First-principles data

PET-MAD-S 1.6 (machine-learned potential) predicts that CsRb3Br4F4 [Amm2] has an E_f of -2.0 eV per atom.
HSE06 predicts that TaNiSi [P-62m] (remark: doubtful: it includes the strain energy of another functional's geometry) has an E_f of -0.6 eV per atom.
PBEsol gives SrAs3 (strontium triarsenide) [C2/m] an E_f of -0.6 eV per atom.
HSE06 predicts that Au1 Ca2 Sr1 [Pnma] (remark: doubtful: it includes the strain energy of another functional's geometry) has an E_f of -0.4 eV per atom.
SCAN+rVV10 gives Ag1 Pt1 Sc1 Zn1 [F-43m] (remark: doubtful: it includes the strain energy of another functional's geometry) an E_f of -0.7 eV per atom.
HSE06+D3(BJ) predicts that a 2D form of TaSe2 (tantalum diselenide) [R-3m] (1L) (remark: doubtful: it includes the strain energy of another functional's geometry) has an E_f of -0.7 eV per atom.
PBEsol predicts that CaLa2O2 [I4/mmm] has an E_f of -2.2 eV per atom.
r²SCAN predicts that C7 Mo2 Si5 [R3m] has an E_f of -0.1 eV per atom.